* amorphous AlF3, ligand transfer F* + SiHCl(CH3)2 → Cl* + SiHF(CH3)2, which hands Cl to a top Al atom (originally bonded to 5 F), cell area 1.39 nm²: transition-state theory on HSE06-D3(BJ)//r2SCAN+rVV10 (remark: r2SCAN+rVV10 missed its lab check on barriers; a higher saddle may lie on the way; one site of one small amorphous model; the barrier may be largely the molecule's release from another site) log10 of the rate of crossing the barrier in s⁻¹ (from the gas at 1 Torr, per free site, 250 °C) -3.1, log10 of the rate of crossing the barrier in s⁻¹ (from the gas at 1 Torr, per free site, 350 °C) -2.5, log10 of the rate constant of crossing the barrier in s⁻¹ (from the adsorbed state, 150 °C) -4.4, log10 of the rate constant of crossing the barrier in s⁻¹ (from the adsorbed state, 250 °C) -1.2, log10 of the rate constant of crossing the barrier in s⁻¹ (from the adsorbed state, 350 °C) 1.0
* Ge(110), with one H on each top Ge atom, etch step (*Ge)(*GeH)2GeH + H2O(g) → (*Ge)(*GeH)GeH(OH) + *GeH2 (H2O breaking the Ge-Ge chain bond), 1.36 nm² cell: transition-state theory on rev-vdW-DF2//r2SCAN+rVV10 (remark: r2SCAN+rVV10 missed its lab check on barriers) log10 of the rate of crossing the barrier in s⁻¹ (from the gas at 1 Torr, per free site, 25 °C) -23.9, log10 of the rate of crossing the barrier in s⁻¹ (from the gas at 1 Torr, per free site, 250 °C) -12.6, log10 of the rate of crossing the barrier in s⁻¹ (from the gas at 1 Torr, per free site, 600 °C) -6.4, log10 of the rate constant of crossing the barrier in s⁻¹ (from the adsorbed state, 25 °C) -17.3
* otherwise H-covered Si(001)-2×1 with rebonded SB steps, reaction GeH4(g) → GeH3* + H* (dissociative adsorption; GeH3 goes to the Ge atom and H to the Si atom) at two neighbouring rebonded atoms at a step's foot (bare Si and bare Ge), 4.73 nm² cell: transition-state theory on r2SCAN+rVV10 (remark: this method missed its lab check on barriers) log10 of the rate of crossing the barrier in s⁻¹ (from the gas at 1 Torr, per free site, 400 °C) 4.4, log10 of the rate of crossing the barrier in s⁻¹ (from the gas at 1 Torr, per free site, 600 °C) 4.1, log10 of the rate of crossing the barrier in s⁻¹ (from the gas at 1 Torr, per free site, 800 °C) 4.0, log10 of the rate of crossing the barrier in s⁻¹ (from the gas at 1 Torr, per free site, 1000 °C) 3.9, log10 of the rate constant of crossing the barrier in s⁻¹ (from the adsorbed state, 400 °C) 11.5, log10 of the rate constant of crossing the barrier in s⁻¹ (from the adsorbed state, 600 °C) 11.6
* otherwise H-terminated Si(110), reaction H2O(g) → OH* + H* (dissociative adsorption) at two bonded surface atoms (bare Si and bare Si), surface supercell of 1.25 nm²: transition-state theory on RPBE//r2SCAN+rVV10 (remark: r2SCAN+rVV10 missed its lab check on barriers) log10 of the rate of crossing the barrier in s⁻¹ (from the gas at 1 Torr, per free site, 400 °C) 1.4, log10 of the rate of crossing the barrier in s⁻¹ (from the gas at 1 Torr, per free site, 600 °C) 1.6, log10 of the rate of crossing the barrier in s⁻¹ (from the gas at 1 Torr, per free site, 800 °C) 1.8, log10 of the rate of crossing the barrier in s⁻¹ (from the gas at 1 Torr, per free site, 1000 °C) 1.9, log10 of the rate constant of crossing the barrier in s⁻¹ (from the adsorbed state, 400 °C) 9.8, log10 of the rate constant of crossing the barrier in s⁻¹ (from the adsorbed state, 600 °C) 10.5
* otherwise H-covered 4H-SiC(000-1), reaction C2H4(g) → C2H4* (addition to dangling bonds; one C atom bonds to the bare site) at a bare C atom, a neighbouring C bears H, 0.98 nm² cell: transition-state theory on ωB97M-V//r2SCAN+rVV10 (remark: r2SCAN+rVV10 missed its lab check on barriers) log10 of the rate of crossing the barrier in s⁻¹ (from the gas at 1 Torr, per free site, 1100 °C) 2.7, log10 of the rate of crossing the barrier in s⁻¹ (from the gas at 1 Torr, per free site, 1350 °C) 2.8, log10 of the rate of crossing the barrier in s⁻¹ (from the gas at 1 Torr, per free site, 1600 °C) 2.9
* Si3N4(0001) (β phase) covered by NH2 at 6.0 per nm² and NH at 6.0 per nm², etch step (*N)2(*NH)SiF + H2O(g) → (*N)2SiF(OH)···*NH2 (H2O adding across the Si-N back bond (to *NH)), cell area 1.50 nm²: transition-state theory on ωB97M-V//r2SCAN+rVV10 with a CCSD(T) cluster correction (remark: r2SCAN+rVV10 missed its lab check on barriers) log10 of the rate of crossing the barrier in s⁻¹ (from the gas at 1 Torr, per free site, 25 °C) -23.1, log10 of the rate of crossing the barrier in s⁻¹ (from the gas at 1 Torr, per free site, 250 °C) -12.5, log10 of the rate of crossing the barrier in s⁻¹ (from the gas at 1 Torr, per free site, 600 °C) -6.8, log10 of the rate constant of crossing the barrier in s⁻¹ (from the adsorbed state, 25 °C) -19.4, log10 of the rate constant of crossing the barrier in s⁻¹ (from the adsorbed state, 250 °C) -6.4, log10 of the rate constant of crossing the barrier in s⁻¹ (from the adsorbed state, 600 °C) 0.5
* α-quartz SiO2(0001) with 9.7 geminal silanols per nm², etch step (*O)SiF3 + HF(g) → *OH + SiF4(g) (HF breaking the last Si-O back bond, with a neighbouring group of the surface as the proton's relay; once the site has reacted with 1 HF), 1.44 nm² cell: transition-state theory on rev-vdW-DF2//r2SCAN+rVV10 (remark: r2SCAN+rVV10 missed its lab check on barriers; a higher saddle may lie on the way) log10 of the rate of crossing the barrier in s⁻¹ (from the gas at 1 Torr, per free site, 25 °C) -7.5, log10 of the rate of crossing the barrier in s⁻¹ (from the gas at 1 Torr, per free site, 250 °C) -3.8, log10 of the rate of crossing the barrier in s⁻¹ (from the gas at 1 Torr, per free site, 600 °C) -1.8, log10 of the rate constant of crossing the barrier in s⁻¹ (from the adsorbed state, 25 °C) -5.9, log10 of the rate constant of crossing the barrier in s⁻¹ (from the adsorbed state, 250 °C) 1.5, log10 of the rate constant of crossing the barrier in s⁻¹ (from the adsorbed state, 600 °C) 5.5
* clean monoclinic HfO2(-111) surface, etch step NF3(g) → F (on 1 Hf) + NF2 (on 1 Hf) (NF3 breaking its N-F bond), cell area 1.31 nm²: transition-state theory on r2SCAN+rVV10 (remark: not checked against measurements) log10 of the rate of crossing the barrier in s⁻¹ (from the gas at 1 Torr, per free site, 25 °C) 4.5, log10 of the rate of crossing the barrier in s⁻¹ (from the gas at 1 Torr, per free site, 250 °C) 3.6, log10 of the rate of crossing the barrier in s⁻¹ (from the gas at 1 Torr, per free site, 600 °C) 3.3, log10 of the rate constant of crossing the barrier in s⁻¹ (from the adsorbed state, 25 °C) 8.2, log10 of the rate constant of crossing the barrier in s⁻¹ (from the adsorbed state, 250 °C) 10.3, log10 of the rate constant of crossing the barrier in s⁻¹ (from the adsorbed state, 600 °C) 11.5
* clean (110) surface of GaAs, reaction AsH3(g) → AsH2* + H* (dissociative adsorption; AsH2 goes to the Ga atom and H to the As atom) at two bonded surface atoms (bare Ga and bare As), surface supercell of 1.35 nm²: transition-state theory on ωB97M-V//r2SCAN+rVV10 (remark: r2SCAN+rVV10 missed its lab check on barriers) log10 of the rate of crossing the barrier in s⁻¹ (from the gas at 1 Torr, per free site, 400 °C) -4.0, log10 of the rate of crossing the barrier in s⁻¹ (from the gas at 1 Torr, per free site, 550 °C) -2.7, log10 of the rate of crossing the barrier in s⁻¹ (from the gas at 1 Torr, per free site, 700 °C) -1.8, log10 of the rate constant of crossing the barrier in s⁻¹ (from the adsorbed state, 400 °C) 1.7, log10 of the rate constant of crossing the barrier in s⁻¹ (from the adsorbed state, 550 °C) 3.6, log10 of the rate constant of crossing the barrier in s⁻¹ (from the adsorbed state, 700 °C) 5.0
* AlN(10-10), with one NH2 on each top Al and one H on each top N, reaction N-AlMe(OiPr)* + NH2 → N-Al(OiPr)(CH2)* + NH3 (hydrogen abstraction by a radical; following N-H* + AlMe2(OiPr) → N-AlMe(OiPr)* + CH4; the grafted Al is bonded to one N and one NH2 of the surface), 0.93 nm² cell: transition-state theory on RPBE//r2SCAN+rVV10 (remark: not checked against measurements) log10 of the rate of crossing the barrier in s⁻¹ (from the gas at 1 Torr, per free site, 100 °C) 1.2, log10 of the rate of crossing the barrier in s⁻¹ (from the gas at 1 Torr, per free site, 200 °C) 1.6, log10 of the rate of crossing the barrier in s⁻¹ (from the gas at 1 Torr, per free site, 300 °C) 1.9, log10 of the rate of crossing the barrier in s⁻¹ (from the gas at 1 Torr, per free site, 400 °C) 2.2